Calculated properties

Calculations on the reaction Ir(hfac)(CO)2* + H* → Ir(CO)2* + Hhfac* on Ir(211) precovered with 5.5 H per nm² (1.82 nm² cell, Hhfac: hexafluoroacetylacetone (enol), hfac: hexafluoroacetylacetonate) with r²SCAN+rVV10//rev-vdW-DF2 (remark: the same calculation in rev-vdW-DF2 missed its lab check on clean surfaces' barriers; the clean surface's value is doubtful; the clean surface's cell may differ in width) yield an energy of the transition state less that on the clean surface, both relative to the gas of 1.14 eV.
With rev-vdW-DF2, we obtain for the reaction Rh(acac)(CO)2* → Rh(CO)2* + acac* on Rh(211) precovered with 7.9 O per nm² (1.78 nm² cell, acac: acetylacetonate) (remark: this method missed its lab check on clean surfaces' barriers; the surface itself rearranges; DFT didn't follow the whole path; it binds differently on the clean surface) an energy of the transition state less that on the clean surface, both relative to the gas of 2.96 eV.
With RPBE//rev-vdW-DF2, we obtain for the reaction Ru(CH2CHCHCH2)(PhEt)* + O* → Ru(CH2CHCHCH2)* + cyclo[C(CH2CH3)CH(O)CHCHCHCH]* on Ru(10-15) precovered with 5.9 O per nm² (1.69 nm² cell, PhEt: ethylbenzene) (remark: the layer rearranges into a higher form than its reference, and a lower one may exist; the search may have missed a lower arrangement of the layer; the clean surface's value is doubtful; only an estimate, as no saddle converged; the clean surface's cell may differ in width; it binds differently on the clean surface) an energy of the transition state less that on the clean surface, both relative to the gas of 0.74 eV.
With r²SCAN+rVV10//rev-vdW-DF2, we obtain for the reaction AlH3(N(CH3)3)* → AlH2(N(CH3)3)* + H* on Al-terminated Al3Ta(110) precovered with 7.2 Br per nm² (supercell area of 1.4 nm²) (remark: the same calculation in rev-vdW-DF2 missed its lab check on clean surfaces' barriers; the layer has a lower arrangement that the search missed; the surface itself rearranges; may include a further rebuilding of the surface; it binds differently on the clean surface; the clean surface's value is doubtful) an energy of the transition state less that on the clean surface, both relative to the gas of 1.04 eV.
Calculations on the reaction CH3* → CH2* + H* on Si-terminated tetragonal MoSi2(112) precovered with 6.5 CH3 per nm² (supercell area of 1.24 nm²) with r²SCAN+rVV10//rev-vdW-DF2 (remark: the same calculation in rev-vdW-DF2 missed its lab check on clean surfaces' barriers; the layer has a lower arrangement that the search missed; the surface itself rearranges; the layer rearranges into a higher form than its reference, and a lower one may exist; may include a further rebuilding of the surface) yield an energy of the transition state less that on the clean surface, both relative to the gas of 0.34 eV.
Calculations on the reaction Ru(C6H6)(chd)* → Ru(chd)* + C6H6* on Al-terminated RuAl(100) precovered with 6.2 CH3 per nm² (1.61 nm² cell, chd: 1,3-cyclohexadiene) with optB88-vdW//rev-vdW-DF2 (remark: the same calculation in rev-vdW-DF2 missed its lab check on clean surfaces' barriers; the clean surface's value is doubtful) yield an energy of the transition state less that on the clean surface, both relative to the gas of 0.02 eV.
With r²SCAN+rVV10//rev-vdW-DF2, we obtain for the reaction SiHCl3* → SiCl3* + H* on Si-terminated tetragonal WSi2(112) precovered with 8.0 Cl per nm² (1.24 nm² cell) (remark: the same calculation in rev-vdW-DF2 missed its lab check on clean surfaces' barriers; the surface itself rearranges; counts from the reactant's rearranged layer; the top may be too high, as its layer is in a higher form than the reactant's; may include a further rebuilding of the surface; it binds differently on the clean surface) an energy of the transition state less that on the clean surface, both relative to the gas of 2.42 eV.
Calculations on Si3H8* → SiH3SiH2SiH2* + H* on Si-precovered Co/Si-terminated CoSi(100) (13.7 Si/nm²) (supercell area of 1.17 nm²) with r²SCAN+rVV10//rev-vdW-DF2 (remark: the same calculation in rev-vdW-DF2 missed its lab check on clean surfaces' barriers; the slab's lower magnetic state isn't used; it binds differently on the clean surface; the clean surface's value is doubtful) yield an energy of the transition state less that on the clean surface, both relative to the gas of 3.80 eV.
With r²SCAN+rVV10//rev-vdW-DF2, we obtain for the reaction SiH2I2* → SiHI2* + H* on Si-terminated NiSi2(111) precovered with 7.8 CO per nm² (1.15 nm² cell) (remark: the same calculation in rev-vdW-DF2 missed its lab check on clean surfaces' barriers; the layer has a lower arrangement that the search missed; the surface itself rearranges; counts from the reactant's rearranged layer; the top may be too high, as its layer is in a higher form than the reactant's; the layer is metastable; it binds differently on the clean surface) an energy of the transition state less that on the clean surface, both relative to the gas of 0.29 eV.
With r²SCAN+rVV10//rev-vdW-DF2, we obtain for HCOOH(ads) → COOH(ads) + H(ads) on Mo(321) at a (CH3)3CN precoverage of 3.0 nm⁻² (supercell area of 1.67 nm²) (remark: the same calculation in rev-vdW-DF2 missed its lab check on clean surfaces' barriers; the layer has a lower arrangement that the search missed; counts from the reactant's rearranged layer; the search may have missed a lower arrangement of the layer; the clean surface's cell may differ in width) an energy of the transition state less that on the clean surface, both relative to the gas of 0.17 eV.
Calculations on the reaction Ni(CH2CHCH)* → Ni* + CH2CHCH* on Ni-terminated δ-Ni2Si(100) (axes b < a < c) precovered with 8.6 SiCl per nm² (supercell area of 1.05 nm²) with RPBE//rev-vdW-DF2 (remark: the layer has a lower arrangement that the search missed; the barrier may be far too high, as the path may not begin at the reactant's lowest pose; the saddle has no imaginary mode on a rigid slab; the layer rearranges into a higher form than its reference, and a lower one may exist) yield an energy of the transition state less that on the clean surface, both relative to the gas of 4.13 eV.
With r²SCAN+rVV10//rev-vdW-DF2, we obtain for the reaction PtCl2(CO)2* → PtCl2(CO)* + CO* on Si-terminated PtSi(011) (axes b < a < c) precovered with 3.8 CH3 per nm² (supercell area of 1.58 nm²) (remark: the same calculation in rev-vdW-DF2 missed its lab check on clean surfaces' barriers; only an estimate, as no saddle converged; the clean surface's value is doubtful; further bonds break past the saddle) an energy of the transition state less that on the clean surface, both relative to the gas of 0.08 eV.